{"compound": "amorphous InGaZnO₄ with a low mass density of 4.75 g cm⁻³", "system": "Ga atom (bonded to 4 O at 1.81 to 1.91 Å), pristine structure from quench run 5", "method": "LAK on r²SCAN geometries", "remark": "such values missed their lab check; a learned potential made the glass", "⁷¹Ga quadrupolar coupling constant C_Q [MHz]": 12.6}